formula	symmetry	method	result
K2CrH5	P4/mmm	r2SCAN meta-GGA	nearest-neighbour Cr–H distance 1.73 angstrom; nearest-neighbour K–H distance 2.79 angstrom
Sc2Ir3Si	P63/mmc	r2SCAN meta-GGA	nearest-neighbour Ir–Si distance 2.47 angstrom; nearest-neighbour Sc–Ir distance 2.81 angstrom
Ca3Zn3In8	Immm	r2SCAN meta-GGA	d_NN(Zn–Zn) 2.78 angstrom; nearest-neighbour Zn–In distance 2.82 angstrom; d_NN(In–In) 2.90 angstrom; nearest-neighbour Ca–Zn distance 3.18 angstrom; nearest-neighbour Ca–In distance 3.33 angstrom
In5Sn3	P4/mmm	r2SCAN meta-GGA	nearest-neighbour In–Sn distance 3.30 angstrom
Sr2Pt3Zn4In	P-4m2	r2SCAN meta-GGA	nearest-neighbour Pt–Zn distance 2.54 angstrom; nearest-neighbour Zn–In distance 2.69 angstrom; nearest-neighbour Sr–Pt distance 3.24 angstrom
Au4Zn5Al	C2/m	r2SCAN meta-GGA	nearest-neighbour Au–Al distance 2.65 angstrom; nearest-neighbour Au–Zn distance 2.65 angstrom; d_NN(Zn–Zn) 2.75 angstrom
NiIr3Sb12	R-3	r²SCAN+rVV10	nearest-neighbour Ni–Sb distance 2.58 angstrom; nearest-neighbour Ir–Sb distance 2.62 angstrom
K2BaSnSb2	Pmc21	r²SCAN+rVV10	nearest-neighbour Sn–Sb distance 2.89 angstrom; nearest-neighbour Ba–Sb distance 3.40 angstrom; nearest-neighbour K–Sb distance 3.46 angstrom
CoSc2O4	Fd-3m	r²SCAN+U	nearest-neighbour Co–O distance 2.03 angstrom; nearest-neighbour Sc–O distance 2.11 angstrom
Zr2Ni2As3	C2/m	r2SCAN meta-GGA	nearest-neighbour Ni–As distance 2.31 angstrom; nearest-neighbour Zr–As distance 2.73 angstrom
Ag2MnSnCl6	R-3	r²SCAN+U+rVV10	nearest-neighbour Mn–Cl distance 2.54 angstrom; nearest-neighbour Ag–Cl distance 2.64 angstrom; nearest-neighbour Sn–Cl distance 2.83 angstrom
GdTmAg2Te4	Cmm2	r²SCAN+rVV10	nearest-neighbour Ag–Te distance 2.88 angstrom; nearest-neighbour Tm–Te distance 2.98 angstrom; nearest-neighbour Gd–Te distance 3.05 angstrom
CH8N3O3P	P21	r²SCAN+rVV10	nearest-neighbour H–N distance 1.01 angstrom; nearest-neighbour H–O distance 1.02 angstrom; nearest-neighbour C–N distance 1.33 angstrom; nearest-neighbour H–P distance 1.40 angstrom; nearest-neighbour P–O distance 1.50 angstrom
La2NiPt4As3	P-4m2	r2SCAN meta-GGA	nearest-neighbour Pt–As distance 2.47 angstrom; nearest-neighbour Ni–Pt distance 2.48 angstrom; nearest-neighbour La–Ni distance 3.29 angstrom
ZrSnS2	P63/mmc	r2SCAN meta-GGA	nearest-neighbour Zr–S distance 2.58 angstrom; nearest-neighbour Sn–S distance 2.80 angstrom
Nb3Cr8Al	R3m	r2SCAN meta-GGA	d_NN(Cr–Cr) 2.41 angstrom; nearest-neighbour Nb–Cr distance 2.80 angstrom; nearest-neighbour Cr–Al distance 2.82 angstrom
Ag2MnF5	C2/c	r²SCAN+U	nearest-neighbour Mn–F distance 1.85 angstrom; nearest-neighbour Ag–F distance 2.39 angstrom
C13H17BrO3	P21	r²SCAN+rVV10	nearest-neighbour H–O distance 0.97 angstrom; nearest-neighbour C–H distance 1.08 angstrom; d_NN(C–C) 1.34 angstrom; nearest-neighbour C–Br distance 1.90 angstrom
Na3Zn2PtO6	C2/m	r2SCAN meta-GGA	nearest-neighbour Pt–O distance 2.01 angstrom; nearest-neighbour Zn–O distance 2.12 angstrom; nearest-neighbour Na–O distance 2.33 angstrom
SrGeP	P4/nmm	r²SCAN+rVV10	nearest-neighbour Ge–P distance 2.24 angstrom; nearest-neighbour Sr–P distance 3.04 angstrom
NiPt2Zn4	R-3m	r2SCAN meta-GGA	nearest-neighbour Pt–Zn distance 2.50 angstrom; nearest-neighbour Ni–Zn distance 2.55 angstrom
Sr2CaWO6	C2/m	r2SCAN meta-GGA	nearest-neighbour W–O distance 1.92 angstrom; nearest-neighbour Ca–O distance 2.28 angstrom; nearest-neighbour Sr–O distance 2.50 angstrom
NbNiIrGa	I-4m2	r2SCAN meta-GGA	nearest-neighbour Nb–Ir distance 2.68 angstrom; nearest-neighbour Nb–Ni distance 2.68 angstrom; nearest-neighbour Ni–Ga distance 2.68 angstrom
SrNi2Ir	R-3m	r2SCAN meta-GGA	nearest-neighbour Ni–Ir distance 2.42 angstrom; nearest-neighbour Sr–Ni distance 2.85 angstrom
Ba2Pt6ZnSi	R-3m	r2SCAN meta-GGA	nearest-neighbour Pt–Si distance 2.39 angstrom; nearest-neighbour Pt–Zn distance 2.58 angstrom; nearest-neighbour Ba–Pt distance 3.31 angstrom
CeCd2I8	C2/m	r²SCAN+rVV10	nearest-neighbour Cd–I distance 2.68 angstrom; nearest-neighbour Ce–I distance 3.04 angstrom
AcMn3Ga4O12	Im-3	r²SCAN+U	nearest-neighbour Mn–O distance 1.93 angstrom; nearest-neighbour Ga–O distance 1.99 angstrom; nearest-neighbour Ac–O distance 2.68 angstrom
Y2Ti3Sn4	Pnma	r2SCAN meta-GGA	nearest-neighbour Ti–Sn distance 2.77 angstrom; nearest-neighbour Y–Sn distance 3.01 angstrom
Sr5Si2I2	Cmce	r²SCAN+rVV10	nearest-neighbour Sr–Si distance 3.06 angstrom; nearest-neighbour Sr–I distance 3.45 angstrom
NaGeOsO5	C2/c	r2SCAN meta-GGA	nearest-neighbour Ge–O distance 1.75 angstrom; nearest-neighbour Os–O distance 1.89 angstrom; nearest-neighbour Na–O distance 2.37 angstrom
AgCuF3	Imma	r2SCAN meta-GGA	nearest-neighbour Cu–F distance 2.00 angstrom; nearest-neighbour Ag–F distance 2.37 angstrom
Mg2Rh5InB2	P4/mbm	r2SCAN meta-GGA	nearest-neighbour Rh–B distance 2.13 angstrom; nearest-neighbour Rh–In distance 2.69 angstrom; nearest-neighbour Mg–B distance 2.70 angstrom